* CoPdCu<sub>4</sub>Zn<sub>6</sub> in I4/mmm, #139: vdW-DF3-opt1 density of states within about 0.4 eV of the Fermi level 0.369 states/eV per atom
* PdPtBi<sub>2</sub>O<sub>8</sub> in P2/m, #10, on the lattice of NiPtBi2O8: DFT (r2SCAN) (remark: doubtful: the average over energy may be far from the value at the Fermi level itself, and can even change the other way) density of states within about 0.4 eV of the Fermi level 0.334 states/eV per atom
* ReMo<sub>3</sub>S<sub>2</sub>Se<sub>4</sub>Te<sub>2</sub> in P3m1, #156: GAM density of states within about 0.4 eV of the Fermi level 0.256 states/eV per atom
* RhSb3Se3S5 in Cm: rSCAN density of states within about 0.4 eV of the Fermi level 0.385 states/eV per atom
* Sn5SiGe6 in P3m1, -3% biaxial strain in the (0001) plane, other dimensions held: hybrid DFT (HSE06) density of states within about 0.4 eV of the Fermi level 0.030 states/eV per atom
* HfTaW<sub>6</sub>S<sub>12</sub>Se<sub>4</sub> in Imm2, #44, at 0.5 GPa: r²SCAN+D3(BJ) density of states within about 0.4 eV of the Fermi level 0.164 states/eV per atom
* PbGe<sub>14</sub>Si in P3m1, #156: hybrid DFT (HSE06) density of states within about 0.4 eV of the Fermi level 0.070 states/eV per atom
* In<sub>6</sub>S<sub>2</sub>Se<sub>2</sub>Te<sub>5</sub> in C2/m, #12: rev-vdW-DF2 density of states within about 0.4 eV of the Fermi level 0.273 states/eV per atom
* AuBiAs in P213: DFT (r2SCAN) density of states within about 0.4 eV of the Fermi level 0.417 states/eV per atom, shear modulus (Hill average) 25.92 GPa, Young's modulus (Hill average) 70.51 GPa, elastic constant C11 129.4 GPa, elastic constant C12 61.49 GPa, elastic constant C44 21.62 GPa
* Ta<sub>3</sub>VC<sub>2</sub>P<sub>2</sub> in P-3m1, #164: hybrid DFT (HSE06) density of states within about 0.4 eV of the Fermi level 0.279 states/eV per atom
* Rh<sub>2</sub>AgGe in Pm-3m, #221: optB88-vdW density of states within about 0.4 eV of the Fermi level 0.548 states/eV per atom
* orthorhombic TiNiSi, +2.4% shear strain between [010] and [001]: AM05 density of states within about 0.4 eV of the Fermi level 0.541 states/eV per atom
* IrAlO<sub>4</sub> in I4<sub>1</sub>md, #109: hybrid DFT (HSE06) density of states within about 0.4 eV of the Fermi level 0.159 states/eV per atom
* Sb3AsTe3 in R-3m: SCAN+rVV10 (remark: doubtful) density of states within about 0.4 eV of the Fermi level 0.192 states/eV per atom
* Y<sub>8</sub>AlSb<sub>3</sub>Te<sub>4</sub> in R-3m, #166: DFT-PBEsol density of states within about 0.4 eV of the Fermi level 0.366 states/eV per atom
* Y2Mo2O7 in Fd-3m, +1% biaxial strain in the (001) plane: DFT-PBEsol density of states within about 0.4 eV of the Fermi level 0.308 states/eV per atom, spin polarisation near the Fermi level 82.23 %, largest spin moment on one atom 1.688 μB, energy relative to the unstrained cell 2.340 meV/atom, mean in-plane stress, positive in tension 3.347 GPa